{"formula": "GaIrO4", "sg": "#14", "xc": "HSE", "computed bandgap [eV]": 1.07}
{"formula": "CuScOSe", "sg": "#17", "xc": "HSE", "computed bandgap [eV]": 2.08}
{"formula": "Ag6MgF12", "sg": "#148", "xc": "HSE", "computed bandgap [eV]": 0.00}
{"formula": "Li2Fe(CO3)2", "sg": "#14", "xc": "HSE", "computed bandgap [eV]": 4.25}
{"formula": "C34H32N4O8Zn2", "sg": "#2", "xc": "HSE", "computed bandgap [eV]": 4.21}
{"formula": "La8Ga2Al", "sg": "Immm", "xc": "r²SCAN", "computed bandgap [eV]": 0.00}
{"formula": "LiTl2AgSe4", "sg": "#82", "xc": "HSE", "computed bandgap [eV]": 0.86}
{"formula": "VCl2F", "sg": "#12", "xc": "HSE", "computed bandgap [eV]": 2.71}
{"formula": "Cr23C6-type Hf3Ni20B6", "xc": "r²SCAN", "computed bandgap [eV]": 0.00}
{"formula": "RbGaO2", "sg": "#122", "xc": "HSE", "computed bandgap [eV]": 4.84}
{"formula": "C3H3NO2S2", "sg": "#14", "xc": "HSE", "computed bandgap [eV]": 3.07}
{"formula": "NbVRh", "sg": "#74", "xc": "r²SCAN", "computed bandgap [eV]": 0.00}
{"formula": "Ac3Ni2MnO9", "sg": "#164", "xc": "HSE", "computed bandgap [eV]": 0.00}
{"formula": "Ba3(BO3)As", "sg": "#194", "xc": "HSE", "computed bandgap [eV]": 2.29}
{"formula": "Cs2Se3", "sg": "#36", "xc": "HSE", "computed bandgap [eV]": 1.65}
{"formula": "LiPb2NiO6", "sg": "#1", "xc": "r2SCAN+U", "computed bandgap [eV]": 0.48}
{"formula": "Rb2AgCu2Cl6", "sg": "#12", "xc": "HSE", "computed bandgap [eV]": 0.00}
{"formula": "lithium sodalite (Li4Al3Si3O12Cl)", "xc": "HSE", "computed bandgap [eV]": 6.94}
{"formula": "SrCaCu2Si2", "sg": "#164", "xc": "r²SCAN", "computed bandgap [eV]": 0.00}
{"formula": "CaSiF6", "sg": "Fm-3m", "xc": "HSE", "computed bandgap [eV]": 9.72}
{"formula": "RbK3Ag2Bi2", "sg": "#6", "xc": "HSE", "computed bandgap [eV]": 1.35}
{"formula": "Pb3ZrTi2O9", "sg": "#25", "xc": "HSE", "computed bandgap [eV]": 3.39}
{"formula": "Rb2LiMnBr5", "sg": "#36", "xc": "HSE", "computed bandgap [eV]": 4.62}
{"formula": "RbCrV2O7", "sg": "#13", "xc": "HSE", "computed bandgap [eV]": 3.12}